First-principles data

OsRuN4 (Pmn21), 2 + 2 superlattice
functional: PET-OMat-S (machine-learned potential)
isotropic shear modulus μ (Hill approximation): 174.6 GPa
Hill Young's modulus EH: 441.1 GPa
ν (Hill average): 0.264
vL (polycrystal): 7.202 km s⁻¹
transverse wave speed cT in a polycrystalline solid: 4.081 km s⁻¹
θD from the mean sound velocity: 645.5 K

MgCdY6Al4 (P4/mmm, no. 123), m/n superlattice, m = 1, n = 1
functional: PET-OMat-S (machine-learned potential)
isotropic shear modulus μ (Hill approximation): 29.73 GPa
Hill Young's modulus EH: 75.96 GPa
second-order elastic constant C11: 72.98 GPa
second-order elastic constant C12: 49.15 GPa
second-order elastic constant C13: 49.82 GPa
second-order elastic constant C33: 68.63 GPa

ordered HgSe0.25Te0.75 (P3m1, no. 156)
functional: Stillinger-Weber (force field)
isotropic shear modulus μ (Hill approximation): 15.24 GPa
Hill Young's modulus EH: 41.03 GPa
second-order elastic constant C11: 66.01 GPa
second-order elastic constant C12: 35.38 GPa
second-order elastic constant C13: 31.89 GPa
second-order elastic constant C33: 68.98 GPa

Zr2CN (Pmmm, no. 47), m/n superlattice, m = 3, n = 3
functional: PET-MAD-S 1.6 (machine-learned potential)
isotropic shear modulus μ (Hill approximation): 150.3 GPa
Hill Young's modulus EH: 365.1 GPa
ν (Hill average): 0.215
vL (polycrystal): 7.776 km s⁻¹
transverse wave speed cT in a polycrystalline solid: 4.687 km s⁻¹
θD from the mean sound velocity: 662.2 K

Zn2SiGeP4 (Pm, no. 6), m/n superlattice, m = 1, n = 1
functional: MACE-MPA-0 (machine-learned potential)
isotropic shear modulus μ (Hill approximation): 30.17 GPa
Hill Young's modulus EH: 80.27 GPa
ν (Hill average): 0.331
vL (polycrystal): 5.696 km s⁻¹
transverse wave speed cT in a polycrystalline solid: 2.866 km s⁻¹
θD from the mean sound velocity: 352.0 K

In3P2As (I-4m2)
functional: GFN1-xTB (tight binding)
isotropic shear modulus μ (Hill approximation): 20.86 GPa
Hill Young's modulus EH: 56.29 GPa
second-order elastic constant C11: 95.58 GPa
second-order elastic constant C12: 38.89 GPa
second-order elastic constant C13: 52.62 GPa
second-order elastic constant C33: 81.67 GPa

AgAu (Pbcm, no. 57), m/n superlattice, m = 2, n = 2
functional: DFT (PBEsol)
remark: doubtful: differences from other cells or methods may come from unequal k-meshes, smearings or other settings
isotropic shear modulus μ (Hill approximation): 34.94 GPa
Hill Young's modulus EH: 96.92 GPa

ordered PbSe0.5S0.5 (P4/mmm, no. 123), m/n superlattice, m = 3, n = 3
functional: DFT (PBEsol)
remark: doubtful: the k-mesh, or the interpolation on it, may be too coarse
isotropic shear modulus μ (Hill approximation): 30.51 GPa
Hill Young's modulus EH: 77.71 GPa

Sr2Ag2Bi2Se3S3 (Pm, no. 6), m/n superlattice, m = 1, n = 1
functional: SevenNet-0+D3(BJ) (machine-learned potential)
isotropic shear modulus μ (Hill approximation): 16.18 GPa
Hill Young's modulus EH: 42.83 GPa
maximum phonon frequency at Γ (simulation cell): 236.7 1/cm
ν (Hill average): 0.324
vL (polycrystal): 3.142 km s⁻¹
transverse wave speed cT in a polycrystalline solid: 1.605 km s⁻¹

HfTaSi (Ima2, no. 46)
functional: PET-MAD-S 1.6 (machine-learned potential)
isotropic shear modulus μ (Hill approximation): 102.8 GPa
Hill Young's modulus EH: 254.0 GPa
ν (Hill average): 0.235
vL (polycrystal): 4.868 km s⁻¹
transverse wave speed cT in a polycrystalline solid: 2.864 km s⁻¹
θD from the mean sound velocity: 366.7 K

MgGeSbAs (P-4), 2 + 2 superlattice
functional: PET-MAD-S 1.6 (machine-learned potential)
isotropic shear modulus μ (Hill approximation): 21.66 GPa
Hill Young's modulus EH: 56.46 GPa
ν (Hill average): 0.303
vL (polycrystal): 4.189 km s⁻¹
transverse wave speed cT in a polycrystalline solid: 2.225 km s⁻¹
θD from the mean sound velocity: 244.2 K

Zr4Co4NiPd (Pmmn, no. 59), m/n superlattice, m = 2, n = 2
functional: PET-OMat-S (machine-learned potential)
isotropic shear modulus μ (Hill approximation): 34.33 GPa
Hill Young's modulus EH: 95.82 GPa
ν (Hill average): 0.396
vL (polycrystal): 4.944 km s⁻¹
transverse wave speed cT in a polycrystalline solid: 2.054 km s⁻¹
θD from the mean sound velocity: 276.7 K

Al2NbVO8 (Pmma), 2 + 2 superlattice
functional: PET-MAD-S 1.6 (machine-learned potential)
isotropic shear modulus μ (Hill approximation): 58.74 GPa
Hill Young's modulus EH: 159.9 GPa
ν (Hill average): 0.361
vL (polycrystal): 8.324 km s⁻¹
transverse wave speed cT in a polycrystalline solid: 3.879 km s⁻¹
θD from the mean sound velocity: 575.3 K

LaSc2Si (Cmcm, no. 63)
functional: PET-MAD-S 1.6 (machine-learned potential)
isotropic shear modulus μ (Hill approximation): 27.27 GPa
Hill Young's modulus EH: 70.70 GPa
maximum phonon frequency at Γ (simulation cell): 229.0 1/cm
ν (Hill average): 0.296
vL (polycrystal): 4.725 km s⁻¹
transverse wave speed cT in a polycrystalline solid: 2.543 km s⁻¹

Bi2Se2ICl (P3m1, no. 156), m/n superlattice, m = 1, n = 1
functional: PET-OMat-S+D3(BJ) (machine-learned potential)
isotropic shear modulus μ (Hill approximation): 12.31 GPa
Hill Young's modulus EH: 31.39 GPa
maximum phonon frequency at Γ (simulation cell): 198.8 1/cm
ν (Hill average): 0.275

alpha-wolfram
functional: PET-OMAD-S (machine-learned potential)
isotropic shear modulus μ (Hill approximation): 118.9 GPa
Hill Young's modulus EH: 314.4 GPa
second-order elastic constant C11: 439.1 GPa
second-order elastic constant C12: 222.5 GPa
second-order elastic constant C44: 126.6 GPa
ν (Hill average): 0.322
experiment: shear modulus = 150 GPa (soft), Young's modulus = 405 GPa (298 K, fibre), C11 = 523.3 GPa (single crystal, 298 K), C12 = 198 GPa (cubic, single crystal, 293 K), C44 = 151 GPa (bcc, single crystal, 298 K), Poisson's ratio = 0.27 (polycrystal, 298 K, typical value, isotropic)